Nb2Ru5B2Sb in P4/mbm, #127, 99Ru Mössbauer spectrum | r2SCAN | mean isomer shift against Ru metal: -0.29 mm/s
Ru4Al3Si in P4/mmm, #123, 99Ru Mössbauer spectrum | r2SCAN | mean isomer shift against Ru metal: -0.40 mm/s
V2MoRu3 in P4/mmm, #123, 99Ru Mössbauer spectrum | r2SCAN | mean isomer shift against Ru metal: 0.09 mm/s
TiW2Ru5B2 in P4/mbm, #127, 99Ru Mössbauer spectrum | r2SCAN | mean isomer shift against Ru metal: -0.11 mm/s
ZnRu2(NH3)6Br7 in P21/m, #11, 99Ru Mössbauer spectrum | r2SCAN+rVV10 | mean isomer shift against Ru metal: -0.66 mm/s
Ru5Pt in P-62m, #189, 99Ru Mössbauer spectrum | r2SCAN | mean isomer shift against Ru metal: -0.06 mm/s
Hf2WRu5B2 in P4/mbm, #127, 99Ru Mössbauer spectrum | r2SCAN | mean isomer shift against Ru metal: -0.13 mm/s
Zr2Ru3In in P4/mmm, #123, 99Ru Mössbauer spectrum | r2SCAN | mean isomer shift against Ru metal: -0.30 mm/s
HfV2Ru5B2 in P4/mbm, #127, 99Ru Mössbauer spectrum | r2SCAN | mean isomer shift against Ru metal: -0.13 mm/s
Ti6MoRu5 in Immm, 99Ru Mössbauer spectrum | r2SCAN | mean isomer shift against Ru metal: 0.04 mm/s
Ru5GaAl6 in Immm, 99Ru Mössbauer spectrum | r2SCAN | mean isomer shift against Ru metal: -0.46 mm/s
Ta5Ru6Zn in Cmmm, #65, 99Ru Mössbauer spectrum | r2SCAN | mean isomer shift against Ru metal: -0.11 mm/s
C9H13F6N2O2PRu in P1, #1, 99Ru Mössbauer spectrum | r2SCAN+rVV10 | mean isomer shift against Ru metal: -0.54 mm/s
Zr2Ru4Ga3 in C2/m, #12, 99Ru Mössbauer spectrum | r2SCAN | mean isomer shift against Ru metal: -0.41 mm/s
V2Ru5Ir in Amm2, 99Ru Mössbauer spectrum | r2SCAN | mean isomer shift against Ru metal: 0.05 mm/s
TiTa2Ru3 in P4/mmm, #123, 99Ru Mössbauer spectrum | r2SCAN | mean isomer shift against Ru metal: 0.01 mm/s
ordered Ta0.5Nb2.5Ru2 in C2/m, #12, 99Ru Mössbauer spectrum | r2SCAN | mean isomer shift against Ru metal: 0.03 mm/s
NiRu2Pt in Pmma, #51, 99Ru Mössbauer spectrum | r2SCAN | mean isomer shift against Ru metal: 0.00 mm/s
Nb5Ru6Sn in Immm, #71, 99Ru Mössbauer spectrum | r2SCAN | mean isomer shift against Ru metal: -0.11 mm/s
FeRu6Al5 in Cmmm, #65, 99Ru Mössbauer spectrum | r2SCAN | mean isomer shift against Ru metal: -0.34 mm/s
HfNbRu2 in Pmma, #51, 99Ru Mössbauer spectrum | r2SCAN | mean isomer shift against Ru metal: -0.04 mm/s
Ru5AlGe4 in P4/mmm, #123, 99Ru Mössbauer spectrum | r2SCAN | mean isomer shift against Ru metal: -0.60 mm/s
Sc3MnRu4 in P4/mmm, 99Ru Mössbauer spectrum | r2SCAN | mean isomer shift against Ru metal: -0.12 mm/s
Zr5Ru6Zn in Immm, #71, 99Ru Mössbauer spectrum | r2SCAN | mean isomer shift against Ru metal: -0.16 mm/s